Computed values

formula & symmetry & system & method & remark & result & lab value \\
\hline
Bi2O2Se & I4/mmm & (101) surface, 3.7 Å film & DFT (LDA) & - & electron affinity 3.64 eV & - \\
ScNbSi4 & No. 38 & (010)-oriented surface, 5.5 Å film & DFT (LDA) & - & density of states within about 0.2 eV of the Fermi level 0.836 states/eV per atom & - \\
TiMoCS & P-6m2 & - & PET-OMat-S (machine-learned potential) & without LO-TO splitting & highest zone-center phonon 642 cm-1 & - \\
PbSiC2 & No. 160 & Bi on the Pb site (Bi_Pb), under -1% of biaxial strain in the (0001) plane (on the ordered crystal's own axes), 14.3% Bi & vdW-DF-cx & - & calculated gap between filled and empty levels 0.000 eV & - \\
Ga3ScAl2N6 & P31m & - & DFT (LDA) & - & calculated widest gap near the Fermi level 2.584 eV; calculated gap between filled and empty levels 2.584 eV & - \\
Cs2TlFeF6 & No. 225 & (110)-oriented surface, 13.3 Å film & DFT (PBE) & - & ionization potential 5.39 eV & - \\
SnGe2SeTe2 & Cm & neutral Te-on-Ge antisite (site 2 of 2), 24-atom cell, from the pure elements & MACE-MPA-0 (machine-learned potential) & - & formation energy 0.73 eV & - \\
ordered Ga0.5In0.5Sb & No. 156 & (11-20)-oriented surface, 4.5 Å film & DFT (PBE) & - & electron affinity 3.71 eV & - \\
Hf2CN & P-3m1 & neutral Hf vacancy, 36-atom cell, from the pure elements & optB88-vdW & doubtful: it includes the strain energy of another functional's geometry & formation energy 6.01 eV & - \\
Cs2LiSbIBr5 & No. 8 & - & DFT (PBE) & - & formation energy -1.32 eV/atom & - \\
silver & No. 166 & (0001)-oriented surface, 14.0 Å film & MEAM (force field) & - & surface energy 0.82 J/m2 & Ag (Fm-3m): mean surface energy 1.13 J/m² \\
Mo3ReS8 & No. 25 & neutral S-on-Mo antisite (S_Mo) (site 3 of 3), 24-atom cell & PBE+D3(BJ) & - & mean outward shift of the defect site's first shell of neighbours 0.025 Å; largest shift of a host atom 0.056 Å & - \\
Hf3Ti2SiC6 & No. 157 & - & PET-OMAD-S (machine-learned potential) & - & shear modulus (Hill average) 71.88 GPa; Young's modulus (Hill average) 190.8 GPa; highest zone-centre vibration of the computed cell 766.8 cm⁻¹; Poisson's ratio (Hill average) 0.327; longitudinal speed of sound in a polycrystal 6.016 km/s; transverse speed of sound in a polycrystal 3.049 km/s & - \\
TiNbAlC & P-3m1 & (11-20) surface, 4.6 Å film & DFT (r2SCAN) & - & work function 3.73 eV & - \\
ordered Sn0.25Ge0.25Si0.5O2 & No. 1 & - & rigid-ion Morse (force field) & - & volume 21.9 Å³/atom & - \\
YInSSe2 & No. 160 & 2D slab, 1 layer & DFT (LDA) & doubtful & electron affinity 5.61 eV & - \\